transition-state theory on rev-vdW-DF2//r2SCAN+rVV10 gives tricarbonyl(trimethylenemethane)ruthenium adsorbed on Cl-terminated α-cristobalite SiO2(101) (4.9 Cl/nm²) (1.63 nm² cell, gas at 10 Pa) (remark: not checked against measurements) a log10 of the equilibrium site occupancy (fraction of sites) by the intact molecule at 250 °C, neglecting reactions of -10.6.